DFT results

Co-Pt-Ni compound CoPtNi2 [#123] by SevenNet-0 (machine-learned potential) -> K0 210 GPa